First-principles data

Compound; Space group; Functional; Volume [Å³/atom]
BaCdAsH; P4/nmm; PET-MAD-S 1.6 (machine-learned potential); 23